Simulation summary

Within DFT-r2SCAN, an extra In atom in amorphous HfO2 (charge +3, mean over cells' lowest sites) (remark: this method missed its lab check; a learned potential made the glass) is found to have a shortest In–X distance (X = any atom) of 2.04 angstrom.